Compound, Symmetry, System, Method, Result
LiBa4Bi3O12, "Im-3m, cubic", uniaxial strain ∥ [111]: +2%, GGA-PBEsol, "E_strained − E_unstrained 2.405 meV/atom; uniaxial stress (+ tensile, − compressive) 2.569 GPa"
WMo6, "C2/m, monoclinic", ε_biax = -0.8% in the (001) plane, PET-OMat-S (machine-learned potential), E_strained − E_unstrained 2.475 meV/atom; mean in-plane normal stress in the tension-positive convention -3.157 GPa
Cu3CS4, "I-42m, tetragonal", uniaxial strain ∥ [001]: +0.5%, GGA-PBEsol, "E_strained − E_unstrained 0.102 meV/atom; uniaxial stress (+ tensile, − compressive) 0.370 GPa"
TaW3Cu2, "Cmmm, orthorhombic", "ε = +3% along [010], all other strain components zero", PET-MAD-S 1.6 (machine-learned potential), "E_strained − E_unstrained 13.10 meV/atom; uniaxial stress (+ tensile, − compressive) 9.193 GPa"